Simulation summary

compound  system  method  remark  specific resistance added to the clean boundary's [fΩ m²]  specific resistance [fΩ m²]  mean electron reflection probability [%]  Landauer conductance per area [×10¹⁵ S/m²]
H-decorated Σ3 (112)[1-10] coherent twin boundary of bcc W  solute in interstitial positions, 2.71 per nm² of boundary area  PBEsol with spin–orbit coupling + Landauer transport  the same calculation in r2SCAN missed its lab check on pure metals' clean boundaries; may not be converged  0.020  1.21  48.6  0.4015